Q: What does r²SCAN+rVV10 give for TaWSe3Te (P3m1, no. 156)?
A: The density of states within about 0.2 eV of the Fermi level is 0.492 states/eV per atom.